Calculated properties

With PBEsol ΔSCF on r²SCAN+rVV10 geometries, we obtain for a surface Co atom (bonded to 9 Co, and to 2 C and Mo of the adsorbate; 0.3 Å above the adsorbate-free surface's top heavy atom) beside intact adsorbed Mo(C6H6)2 on clean Co(0001) (coverage 1.19 per nm²) (remark: its lab check passed, but had no case like this; partly dissociated, with a bond stretched by over 18%; its calibration, in a metal, may not carry over; about the mean of a spin-split line) a core-level Co 2p3/2 binding energy (from the Fermi level, calibrated to one measured line) of 778.22 eV.